Calculated properties

* C on O's site in a stack of orthorhombic Hf0.5Zr0.5O2 between TiN(111) electrodes with 5.6 more O per nm², 6.7 Å from the electrode's outer plane at interface 1, in the orthorhombic Hf0.5Zr0.5O2, at a site bonded to 2 Hf + 1 Zr, 6.3×10¹³ per cm²: r²SCAN (remark: one site in one model; the oxide holds a little charge at the Fermi level) defect charge state with E_F aligned to the electrode Fermi level -2 e
* Pt (Fm-3m), C migration by the interstitial mechanism, at the highest saddle for diffusion in three dimensions, C next to 4 Pt: r²SCAN (remark: run without spin, though r2SCAN would give the crystal moments) shortest C-Pt interatomic distance 1.87 Å, distance between the C atom and the closest Pt site of the perfect lattice 1.59 Å, jump length of C 1.71 Å
* gas-phase reaction Ru(acac)2(cod) + H2 → RuH(acac)(cod) + Hacac, acac: acetylacetonato, cod: 1,5-cyclooctadiene: transition-state theory on ωB97M(2)//ωB97M-V (remark: not checked against measurements; oxidative addition wasn't searched) base-10 logarithm of the per-molecule reaction rate in s⁻¹ at 200 °C and p(co-reactant) = 100 Pa -6.7, base-10 logarithm of the per-molecule reaction rate in s⁻¹ at 300 °C and p(co-reactant) = 100 Pa -4.8, base-10 logarithm of the per-molecule reaction rate in s⁻¹ at 400 °C and p(co-reactant) = 100 Pa -3.5
* isolated neutral Ba–Pt atom pair, projectile: Ba, target: Pt at rest, energy: lab frame, scattering: classical, potential: repulsive part, state: lowest found: scalar-relativistic r2SCAN (remark: not checked against measurements) S_n(E = 170 eV) 463 eV Å², S_n(E = 511 eV) 946 eV Å², S_n(E = 1704 eV) 1880 eV Å², S_n(E = 5112 eV) 3170 eV Å²
* unmodified silver (111), ordered monolayer of the thiol C18H38S (R-SH → RS* + ½ H2, R = octadecyl), surface density 3.97 molecules per nm², 2 in each cell: r2SCAN+rVV10 on rev-vdW-DF2 geometries (remark: not checked against measurements; without the metal adatoms that real thiolates bind) SAM formation energy per molecule vs the unfunctionalized surface and gas-phase precursor (negative if exothermic) -2.36 eV
* the gas-phase reaction [WOCl4]2 → 2 WOCl4: PBE0-D3(BJ) (remark: not checked against measurements) enthalpy of dissociation at 298 K 39.1 kJ/mol, molar reaction entropy Δ_rS_m at 298 K and 1 bar 179 J/(mol K)
* a-SiO2 slab with 4.1 surface OH per nm², reaction O-H* + Ru(tmm)(CO)3 → O-Ru(CO)3(tmm·H)* (Ru(tmm)(CO)3 = tricarbonyl(trimethylenemethane)ruthenium) at a full inhibitor layer of HCOOH (bound by HCOOH + OH* → CHO2* + H2O; 4.1 per nm²), less one molecule per cell,, in-plane cell area 1.45 nm², pressure of the gas 10 Pa: transition-state theory on r2SCAN+rVV10 (remark: not checked against measurements; one patch of a glass that a learned potential made; the product can fall back, so it assumes a further step that takes 1 s; the slab has a lower form; with estimated vibrations) log10 of the net turnover frequency in s⁻¹ at 150 °C, neglecting competing reactions -13.2, log10 of the net turnover frequency in s⁻¹ at 250 °C, neglecting competing reactions -13.5, log10 of the net turnover frequency in s⁻¹ at 350 °C, neglecting competing reactions -13.6
* Si(111), with one H on each top Si atom, then modified (added HF: 2.6 per nm²), recoil ejection of H from the surface, kick along the outward normal to the H atom, which has 1 H-Si bond to the surface and lies 1.44 Å below the highest atom, 1.15 nm² cell at 0 K: r²SCAN bond length d_H–Si to the substrate before the impulse 1.49 Å, QTAIM charge of the kicked H atom prior to the kick -0.61 e
* the reaction CHCC* → CH* + C2* on Mo/Si-terminated tetragonal MoSi2(110): r2SCAN+rVV10//rev-vdW-DF2 (remark: the same calculation in rev-vdW-DF2 missed its lab check; the saddle has no imaginary mode on a rigid slab; a much lower path may exist) energy barrier for the surface reaction from the adsorbed initial state 1.34 eV
* Ti2 on S-deficient monolayer MoS2 (freestanding, one S vacancy per 16 top S sites), lowest-lying isomer found, unreacted with the support: GGA-PBEsol (remark: the same calculation in r2SCAN+rVV10 missed its lab check; rests on an intact structure that is metastable against reacting with the surface; the flat form isn't level) formation energy per atom with respect to bulk metal 0.98 eV, energy released per atom on forming the adsorbed cluster from free gas-phase atoms (positive if exothermic) 4.84 eV
* gas-phase oxidative addition RhCp(CO) + CH3CH2I → Rh(C2H5)CpI(CO): PBE0-D3(BJ)//ωB97X-D3(BJ) (remark: the same calculation in ωB97M-V missed its lab check on transition metals' reaction enthalpies) enthalpy of reaction at 298 K -194.7 kJ/mol
* gaseous H2S2⁺, doublet, cation of: disulfane: ωB97X-D3(BJ) charge on each SH unit by Hirshfeld partitioning 0.50 e, Hirshfeld spin density on each SH group 0.50
* Ru(0001) (clean surface), Ru atom (in C8H10ORu; bonded to 7 C, and to 3 Ru of the surface) of reacted RuCpEt(CO)2 (split into C8H10ORu (on Ru) and CO (on Ru)), surface coverage 0.99 nm⁻²: PBEsol ΔSCF on r2SCAN+rVV10 geometries (remark: not checked against measurements; other products may be lower; less sure for a transition metal in a compound) core-level Ru 3d5/2 binding-energy shift (relative to Ru bonded to 8 C in gaseous RuCpEt(CO)2, after adding the adsorbate-free surface's work function) -1.63 eV
* gaseous ZnMePh, name: methyl(phenyl)zinc: ωB97M-V//ωB97X-D3(BJ) (remark: not checked against measurements; the ion is at best metastable) EA_ad -0.31 eV, negative-ion vertical detachment energy 0.46 eV
* 4-layer stack of MoSi2N4 in AbBcBbA BcCaCcB AbBcBbA BcCaCcB stacking, site order: bottom to top, uppercase = anion: rev-vdW-DF2 with spin-orbit coupling (remark: not checked against measurements) E_VBM(Γ) − E_vac (top side) -5.406 eV, layer-resolved VBM weight (layer 1, numbered bottom to top) 9 %, layer-resolved VBM weight (layer 2, numbered bottom to top) 10 %, layer-resolved VBM weight (layer 3, numbered bottom to top) 76 %, layer-resolved VBM weight (layer 4, numbered bottom to top) 5 %, conduction band minimum at K relative to the top vacuum level -3.837 eV
* a-Ga-Zn-O (cation ratio Ga:Zn = 1:5), H atom (neighbours Zn at 1.67 Å (which has 3 O), Zn at 1.78 Å (4 O); nearest O at 2.46 and 2.71 Å) at interstitial H (charge 0; as H on metal; nearest metals Zn at 1.7 Å, Zn at 1.8 Å, Zn at 3.1 Å, Zn at 3.3 Å and Ga at 3.3 Å): HSE06 on r2SCAN geometries (remark: a learned potential made the glass; the structure isn't a minimum in HSE06; this form is never the stable one in HSE06) s-orbital spin population in the atom's PAW sphere 0.122 electrons
* hafnium zirconate (No. 7), Cu-on-Hf substitution (CuHf), polar orthorhombic phase, Hf and Zr in alternate (001) planes, charge +2, spin 3/2, about C1 symmetry, nucleus: Zr with 7 O at 2.02 to 2.27 Å, 4.8 Å from the atom with the most spin: HSE (remark: not checked against measurements; a lower, rearranged state exists) ⁹¹Zr quadrupole coupling constant C_Q -36.6 MHz, quadrupole asymmetry parameter 0.79
* transition state in the aqueous cleavage of the Ge-H bond of GeH(GeH3)2-H (a cluster model of germanium) by water (helped by NH3), 3 further explicit waters, etchant at 1 mol/L, direct path with no adduct; at this point: Ge-O forms, Ge-H breaks and H transfer: B3LYP-D4/C-PCM Ge–H(leaving group) distance 2.021 Å, imaginary-mode frequency ν_i (magnitude) 1285 1/cm, bond-forming Ge–O distance 1.982 Å, entering group–reaction centre–leaving group angle 174 degrees
* wurtzite GaN with Sb on 8.33% of the cation sites, stress-free, one quasi-random Ga44Sb4N48 cell: r2SCAN+rVV10 (remark: not checked against measurements) electromechanical coupling coefficient k_t² 0.1 %
* a-Ga-Zn-O (cation ratio Ga:Zn = 2:1), O atom (bonded to 2 Ga and 1 Zn at 1.84 to 1.98 Å), non-defective cell, melt-quench realization 2: r2SCAN with semicore states (remark: such values missed their lab check; a learned potential made the glass) ¹⁷O quadrupole coupling constant (C_Q) 5.93 MHz
* single Mo adatom on N-covered Cu(111) (θ_N = 0.25 ML): r2SCAN+rVV10 (remark: not checked against measurements; the adatom is metastable, as it's lower once it enters or rearranges the surface; it may sink or react before it hops; the added element's arrangement is assumed) E_d (hopping, easiest direction) 2.083 eV
* an isolated pair of neutral O and Si atoms, lowest electronic state found: scalar-relativistic r2SCAN energy difference ΔE between the second-lowest and lowest electronic configurations found at a separation of 0.1 Å 0.03 eV, energy difference ΔE between the second-lowest and lowest electronic configurations found at a separation of 0.125 Å 0.88 eV, energy difference ΔE between the second-lowest and lowest electronic configurations found at a separation of 0.8 Å 0.20 eV
* amorphous InGaZnO4 of low density (5.24 g/cm³), O atom (bonded to 1 In, 1 Ga and 1 Zn; 2.07 Å from the defect) at an O vacancy holding two H (charge +2; as one H on metal and a hydroxyl; the missing O was bonded to 2 Ga and 2 Zn; nearest metals Ga at 1.8 Å, Ga at 1.9 Å, Zn at 2.6 Å, Zn at 3.4 Å and Zn at 3.6 Å): LAK on r2SCAN geometries (remark: such values missed their lab check; a learned potential made the glass; includes a lasting rearrangement of the glass) ¹⁷O quadrupole coupling constant (C_Q) 3.04 MHz
* OH⁻ attack on SiH(SiH3)2-H (a cluster representing silicon) with Si–H cleavage in water, no further explicit waters, etchant at 1 mol/L, associative path: DLPNO-CCSD(T)/CBS//B3LYP-D4 plus ωB97M-V/SMD solvation (remark: this method missed its lab check; the change with temperature is unreliable; with so few waters the separated reactants lie too high, so the etchant seems too reactive) base-10 logarithm of the per-bond Eyring rate in s⁻¹ at 80 °C and an etchant concentration of 1 mol L⁻¹ 6.7